Computed values

| compound | symmetry | case | functional | remark | result |
|---|---|---|---|---|---|
| WAsBr | P$\bar{6}$m2 | - | rSCAN | - | N(E) within ~0.2 eV of E$_{F}$ 0.690 states/eV per atom |
| ordered Cd$_{0.25}$Hg$_{0.25}$Zn$_{0.5}$S | P3m1 | under biaxial strain of +2% in the (0001) plane | PBEsol | - | orientationally averaged effective hole mass (harmonic average) 0.370 mₑ; E$_{strained}$ − E$_{unstrained}$ 5.499 meV/atom; average of the two in-plane principal stresses (tension taken as positive) 2.090 GPa |
| ordered PbGe$_{0.5}$Si$_{2.5}$ | Cmm2 | under uniaxial strain of +1.6% in the [001] direction | PBE | doubtful | N(E) within ~0.2 eV of E$_{F}$ 0.086 states/eV per atom |
| ordered Hf$_{0.5}$Zr$_{0.5}$Sn$_{0.5}$Ge$_{0.5}$O$_{4}$ | I$\bar{4}$ | - | PBEsol | - | D$_{calc}$ 7.534 g/cm³; average nearest-neighbor distance 1.928 Å; a 4.973 Å; unit-cell parameter c 10.50 Å; mean distance between the tin site and the 4 closest atoms 1.988 Å |
| Co$_{2}$PtPd$_{2}$Si$_{5}$ | P4mm | - | LDA | doubtful: it includes the strain energy of another functional's geometry | formation energy from the elements -0.38 eV per atom |
| Ge$_{7}$C | R3 | - | r²SCAN | - | computed bandgap energy 0.00 eV |
| ordered In$_{0.5}$Ga$_{0.5}$S$_{0.5}$Se$_{0.5}$ | P$\bar{6}$m2 | uniaxial ε_[1$\bar{1}$00] = -3%, ε$_{⊥}$ = 0 | HSE06@PBE | - | computed bandgap energy 1.54 eV |
| WCoSi$_{2}$ | P4/mmm | - | r²SCAN | doubtful | Fermi-surface average of v$_{F}$ 3.926 10⁵ m/s |